amorphous InGaZnO$_4$ cooled from the melt at 270 K/ps, O atom (neighbours Zn at 2.03 Å (which has 5 O), In at 2.05 Å (6 O), In at 2.14 Å (4 O); 3.57 Å from the defect) at an O vacancy holding one H (charge -1; as H on metal; the missing O was bonded to 1 In, 1 Ga and 1 Zn; nearest metals Zn at 1.6 Å, In at 2.0 Å, Ga at 2.5 Å, Zn at 3.1 Å and Zn at 3.5 Å) / r²SCAN (remark: such values missed their lab check; a learned potential made the glass; it may ionize in a larger cell; metals trap two of the electrons, and in HSE06 such forms are almost never as stable as charge +1; includes a lasting rearrangement of the glass) / electric quadrupole coupling constant C_Q of the O-17 nucleus 5.28 MHz / asymmetry parameter η of the electric field gradient tensor 0.09